DFT results

Formula	Symmetry	Theory	Remark	Result
InWTi<sub>2</sub>	#123	DFT-PBEsol	-	density of states within about 0.2 eV of the Fermi energy 0.660 states/eV per atom; avg. Fermi velocity v<sub>F</sub> 3.392 10⁵ m/s; Hill-averaged shear modulus G<sub>H</sub> 70.81 GPa; VRH-averaged elastic modulus E 182.9 GPa; elastic modulus C<sub>11</sub> 245.8 GPa; elastic modulus C<sub>12</sub> 113.2 GPa
HfCdO<sub>3</sub>	#63	hybrid DFT (HSE06)	without LO-TO splitting	highest optical phonon frequency at Γ 695 cm-1
CuNa<sub>2</sub>SiS<sub>2</sub>Se<sub>2</sub>	#42	rSCAN	-	density of states within about 0.2 eV of the Fermi energy 0.684 states/eV per atom
AlYCO	#166	DFT-PBEsol	-	elastic modulus C<sub>13</sub> 103.5 GPa; elastic modulus C<sub>33</sub> 273.1 GPa; elastic modulus C<sub>44</sub> 112.0 GPa; ν (Hill average) 0.227; longitudinal wave velocity of the polycrystalline aggregate 8.232 km/s; S-wave velocity of the polycrystalline material 4.890 km/s